Compound  Case  Functional  Remark  Stable charge state at the VBM of amorphous InGaZnO$_4$ [e]  Stable charge state with the Fermi level at the conduction band minimum of a-InGaZnO$_4$ [e]
O vacancy with added SH near the interface of amorphous SiO$_2$ on amorphous InGaZnO$_4$  0.8 Å from interface 1 on the amorphous InGaZnO$_4$ side  r2SCAN meta-GGA  one site in one model; shallow levels aren't counted; the passivant doesn't stay bonded at the defect; includes a wider rearrangement of the stack; a more oxidized form may be more stable  6  1
C_O + H near the interface of amorphous HfO$_2$ on amorphous InGaZnO$_4$  1.0 Å from interface 2 on the amorphous InGaZnO$_4$ side  HISS  one site in one model; shallow levels aren't counted; the passivant doesn't stay bonded at the defect; includes a wider rearrangement of the stack  7  5
Fe_Ga defect near the interface between amorphous Al$_2$O$_3$ and the amorphous InGaZnO$_4$ beneath it  interface 2, depth 0.4 Å into a-InGaZnO$_4$, 5 oxygen neighbors  HSE06 hybrid DFT  one site in one model; shallow levels aren't counted  1  0.00